First-principles data

Yb₄AgPt₃Sb₄ (P4̄3m) / r²SCAN / energy of formation -1.02 eV per atom